{"compound": "Si-O bond-breaking step in wet etching of SiO2 (modeled by the SiF3-OSiH3 cluster) by liquid water", "system": "+3 explicit H2O, pure H2O, associative", "method": "r²SCAN-D4/SMD//B3LYP-D4", "remark": "this method missed its lab check", "ΔG(separated reactants → reactant complex) at 25 °C [kJ/mol]": 18.3, "G_rel of the 1st TS (forming Si–O bond, 25 °C, zero at separated reactants) [kJ/mol]": 25.6, "G_rel of the 1st intermediate (adduct, T = 25 °C, referenced to separated reactants) [kJ/mol]": 3.8, "Gibbs free energy change from the separated reactants to the second intermediate, an adduct, at 25 °C [kJ/mol]": -4.0, "Gibbs free energy of TS3 (Si-O bond cleavage and H transfer) relative to the separated reactants at 25 °C [kJ/mol]": 24.0, "ΔG of the product complex vs. separated reactants (25 °C) [kJ/mol]": 5.9}
{"compound": "monoclinic ZrO2", "space_group": "P2_1/c", "system": "Cr hopping between interstitial positions, path: the lowest for long-range travel along one line, charge +3", "method": "DFT-r2SCAN", "remark": "not checked against measurements", "migration energy ΔE_m [eV]": 2.29}
{"compound": "H/Ge(001)-(2×1), H-covered everywhere but the reaction site", "system": "reaction SiH2CH3* → SiH* + CH4(g) (elimination from an adsorbed fragment; the group's CH3 leaves with one of its own H atoms) at the two atoms of one dimer (Ge-SiH2CH3 and Ge-H), periodic surface cell, 2.56 nm²", "method": "ωB97M-V//r²SCAN+rVV10", "remark": "not checked against measurements", "E_act, measured from the start of the reaction coordinate [eV]": 2.94, "reverse barrier from the adsorbed products [eV]": 1.26, "overall activation energy, largest rise from any state to a later one, with desorption included [eV]": 2.94}
{"compound": "electron-induced loss of a singly charged iodine cation from gas-phase SiHClI2 leaving neutral SiHClI and 2 free electrons", "method": "PBE0-D3(BJ)//ωB97X-D3(BJ)", "remark": "not checked against measurements", "thermochemical threshold E_th(0 K) [eV]": 13.38}
{"compound": "CH3 adsorbed on a (111) rhodium surface already carrying 6.0 CH3 per square nanometer", "system": "cell cross-section 1.01 nm^2", "method": "RPBE//rev-vdW-DF2", "remark": "the same calculation in rev-vdW-DF2 missed its lab check on clean surfaces", "chemisorption or physisorption energy (negative if bound) [eV]": -1.14, "adsorption energy penalty vs. the clean surface (positive = weaker binding) [eV]": 0.28}
{"compound": "WSi2", "system": "[1-11] step on the (110) surface, C11b structure, unreconstructed, one layer high, from the vicinal (3 2 -1) surface with terraces 9.8 Å wide, lowest-energy edge termination in PBEsol at midway chemical potentials, whose least coordinated atom is Si with 5 neighbours, stoichiometric, for the W atom with 7 neighbours within 3.13 Å", "method": "DFT-PBEsol", "atomic shift from the bulk-truncated position perpendicular to the vicinal plane (positive toward the vacuum) [Å]": -0.15, "average bond length change relative to bulk [%]": -2.3, "mean energy of the filled d states (E_F set to zero) [eV]": -2.33}
{"compound": "SiN:H (amorphous, H content 20 at.%, model Si44N62H26)", "system": "reaction Si-N + H2 → Si-H + H-N of one molecule with one Si-N bond, single reaction site picked for a low TS: breaking bond 1.75 Å, first shell of attacked Si 4 N, first shell of leaving N 3 Si, angles to the bond at leaving atom 116° and 133°", "method": "transition-state theory on r²SCAN+rVV10", "remark": "not checked against measurements; the glass is a bond-switching model; other bonds change too; may be several orders of magnitude too high; the attacked bond doesn't fully break; no tunnelling or back reaction", "log₁₀ k (k in s⁻¹, from the reactant complex, 25 °C)": -7.5, "reaction rate per bond at 25 °C in equilibrium with a gas reservoir at 1 bar (log10 of the value in s⁻¹)": -15.2}
{"compound": "WO(C2H5)F3 on W(110)", "method": "rev-vdW-DF2", "remark": "this method missed its lab check", "formation energy E_f with respect to solid tungsten and gaseous CH4, HF, H2O and H2 [eV]": -3.14}
{"compound": "gas-phase dissociative electron attachment e⁻ + RhMeCl → RhMe⁻ + Cl", "method": "ωB97M-V//ωB97X-D3(BJ)", "remark": "not checked against measurements", "thermochemical threshold E_th(0 K) [eV]": 2.54}
{"compound": "interstitial O in amorphous In-Zn oxide (In:Zn = 1:5)", "system": "at a site where it rests at charge 0 as a peroxide ion, with O bonded to Zn at 1.99 Å, In at 2.21 Å, and O bonded to Zn at 2.03 Å, In at 2.20 Å, In at 2.47 Å, Fermi level at the conduction band minimum, against ½O2", "method": "HISS", "remark": "a learned potential made the glass; not checked against measurements, and a related check on crystals missed; a single hole may be bound too weakly; one site in one model; includes a lasting rearrangement of the glass", "charged-state formation energy (q = -1) [eV]": 0.10}
{"compound": "O atom adsorbed on the clean Nb(110) surface", "system": "adsorbate density 0.81 nm^-2", "method": "r²SCAN+rVV10", "shortest bond from adsorbate O to surface Nb [Å]": 2.02}
{"compound": "SiF2N(CH3)2* on Co/Si-terminated CoSi2(110)", "method": "rev-vdW-DF2", "net adsorbate charge (Bader partitioning of the electron density) [e]": -0.17, "work function change upon adsorption at one adsorbate per 1.21 nm² [eV]": -0.33, "highest harmonic wavenumber of the adsorbate [1/cm]": 3019}